Computed values

Compound & Symmetry & Case & lab value & Theory & Remark & Result \\
\hline
TaSn3S7Se & No. 156 & neutral Se on the S site (Se_S) (site 7 of 7), 36-atom supercell & - & HSE06+D3(BJ) & - & density of states within about 0.4 eV of the Fermi level 0.151 states/eV per atom \\
Ti8NiIrCo2 & I4/mmm & - & - & PET-OMat-S (machine-learned potential) & - & bulk modulus 148 GPa \\
Pd3AsSe(001) surface & No. 12 & film thickness 6.4 Å & - & r2SCAN & - & surface energy 0.3 J/m2 \\
LaCoAl & No. 57 & - & - & PET-OMat-S (machine-learned potential) & - & volume 20 Å³/atom \\
La5Lu3Si8O28 & No. 1 & - & - & SevenNet-0 (machine-learned potential) & - & volume 13 Å³/atom \\
La2Pt2Pd4B & I4/mmm & neutral N interstitial, 36-atom cell & - & PBEsol & - & density of states within about 0.4 eV of the Fermi level 0.294 states/eV per atom \\
Ta4Ru3Al & No. 123 & - & - & PBEsol & - & formation energy -0.2 eV/atom \\
MAX-phase Nb2GaC & - & Zr on the Nb site (Zr_Nb), site fraction 1/16 & - & BEEF-vdW & doubtful: it includes the strain energy of another functional's geometry & substitution energy -0.4 eV \\
Tl2ZnSiTe4(100) surface & No. 121 & film thickness 8.3 Å & - & PBEsol & - & electron affinity 4.6 eV \\
Au5Cu6Zn(001) surface & No. 71 & film thickness 17.7 Å & - & PBEsol & doubtful & density of states within about 0.2 eV of the Fermi level 0.319 states/eV per atom \\
Mg2Cd2STe3 & No. 8 & - & - & PBEsol & without LO-TO splitting & highest zone-center phonon 288 cm-1 \\
ZnSe(11-20) surface & No. 160 & film thickness 6.0 Å & ZnSe (phase not stated): ionisation energy 6.82 eV (photothreshold) & optB88-vdW & - & ionization potential 5.9 eV \\
URuAl & No. 189 & neutral Al self-interstitial (Al_i), pure-element reservoirs, 27-atom supercell & - & SevenNet-0 (machine-learned potential) & doubtful: a label or description may not fit the structure that was computed & formation energy 0.0 eV \\
SrCa2Zn2Ga2 & R-3m & neutral Zn-on-Ga antisite, 28-atom cell & - & vdW-DF3-opt2 & - & density of states within about 0.4 eV of the Fermi level 0.495 states/eV per atom \\
Y6Ni6Al2Ga & No. 71 & - & - & BEEF-vdW & doubtful: it includes the strain energy of another functional's geometry & energy of mixing from Y2Ni2Ga and Y2Ni2Al in the Immm structure -0.489 meV/atom \\
NbMoCo4(10-10) surface & No. 164 & film thickness 4.0 Å & - & SevenNet-0 (machine-learned potential) & - & surface energy 2.3 J/m2 \\